{"formula": "gas-phase dissociative ionization e⁻ + Sn(iPr)(NMe2)3 → Sn(iPr)(NMe2)2⁺ + NMe2 + 2 e⁻", "xc": "B2GP-PLYP-D3(BJ)//ωB97X-D3(BJ)", "remark": "not checked against measurements", "thermochemical threshold energy at 0 K [eV]": 8.41}